Simulation summary

[r2SCAN on HSE06 geometries] bixbyite In2O3, point defect F_i, charge 0, spin 1/2, about C1 symmetry, nucleus: In with 6 O at 2.16 to 2.26 Å and 1 F at 2.17 Å, 2.17 Å from the atom with the most spin: C_Q(¹¹⁵In) = -102 MHz, Voronoi atomic spin population ρ = -0.004 electrons
[PBEsol on HSE06 geometries] InGaZnO4 in P2/m, Sn on Ga's site next to a vacancy of Ga, Ga and Zn ordered in rows, charge -1, spin 1/2, about C1 symmetry, nucleus: In with 6 O at 2.09 to 2.25 Å, 4.81 Å from the atom with the most spin (remark: this charge is never the stable one): C_Q(¹¹⁵In) = 189 MHz, Voronoi atomic spin population ρ = 0.000 electrons